At the HSE03 level, Si₂SnGeO₈ [Cmm2, orthorhombic] shows a calculated largest gap near EF of 4.212 eV and a calculated E_gap (HOMO-LUMO) of 4.212 eV.